Computed values

With rev-vdW-DF2, we obtain for Hf3S4SeTe [P3m1] (+1.6% (0001) biaxial strain, out-of-plane dimension fixed) a density of states within about 0.2 eV of the Fermi energy of 0.212 states/eV per atom, a ΔE vs. the undeformed cell of 5.286 meV atom⁻¹ and a direction-averaged in-plane stress σ_ip (positive for tension) of 2.160 GPa.
With GGA-PBEsol, we obtain for PtFe4Ni3 [C2] (uniaxially strained by +1.5% along [100]) a density of states within about 0.2 eV of the Fermi energy of 0.952 states/eV per atom, a spin polarisation in the vicinity of the Fermi level of -54.61 %, a largest on-site spin moment of 2.687 μ_B, a ΔE vs. the undeformed cell of 2.127 meV atom⁻¹ and an applied uniaxial stress (σ > 0 for tension) of 3.757 GPa.
With LDA, we obtain for FePt2Zn [P4/mmm] a density of states within about 0.2 eV of the Fermi energy of 0.490 states/eV per atom, a Fermi-surface average of v_F of 5.427 10⁵ m/s, a spin polarisation in the vicinity of the Fermi level of -34.78 %, a largest on-site spin moment of 2.783 μ_B and a μ_orb of the most magnetic element of 0.089 μ_B.
With HISS, we obtain for Ca3ZnO [Pm-3m] (-1% biaxial strain in the (110) plane) a density of states within about 0.2 eV of the Fermi energy of 0.409 states/eV per atom, a ΔE vs. the undeformed cell of 1.281 meV atom⁻¹ and a direction-averaged in-plane stress σ_ip (positive for tension) of -1.000 GPa.
With HSE, we obtain for CrAuPd6 [P4/mmm] (remark: not the ground state) a density of states within about 0.2 eV of the Fermi energy of 0.635 states/eV per atom, a spin polarisation in the vicinity of the Fermi level of 56.69 % and a largest on-site spin moment of 3.596 μ_B.
With r²SCAN, we obtain for WPt3 [P4/mmm] (on the lattice of WNi3) a density of states within about 0.2 eV of the Fermi energy of 0.521 states/eV per atom and a Fermi-surface average of v_F of 6.758 10⁵ m/s.
Calculations on RbLiIrCl6 [P312] with GGA-PBEsol yield a density of states within about 0.2 eV of the Fermi energy of 0.761 states/eV per atom, a spin polarisation in the vicinity of the Fermi level of -72.81 % and a largest on-site spin moment of 0.552 μ_B.
Calculations on Sr6IrO [P-31m] (+0.8% uniaxial strain along [0001]) with vdW-DF2 yield a density of states within about 0.2 eV of the Fermi energy of 0.603 states/eV per atom, a ΔE vs. the undeformed cell of 0.497 meV atom⁻¹ and an applied uniaxial stress (σ > 0 for tension) of 0.444 GPa.
With AM05, we obtain for Ti2MnRh2CuGa2 [P-4m2] a density of states within about 0.2 eV of the Fermi energy of 0.355 states/eV per atom.
Calculations on Mn2Pd2Ni3 [C2/m] with LDA+SOC yield a density of states within about 0.2 eV of the Fermi energy of 1.228 states/eV per atom, a largest on-site spin moment of 3.296 μ_B and a maximum absolute m_orb over all atomic sites of 0.046 μ_B.
Calculations on MAX-phase V2GaC (ε_biax = -2.4% in the (10-10) plane) with HSE yield a density of states within about 0.2 eV of the Fermi energy of 0.417 states/eV per atom, a ΔE vs. the undeformed cell of 18.74 meV atom⁻¹ and a direction-averaged in-plane stress σ_ip (positive for tension) of -11.23 GPa.
Calculations on MoWGe4 [Cmmm] with r²SCAN yield a density of states within about 0.2 eV of the Fermi energy of 0.179 states/eV per atom.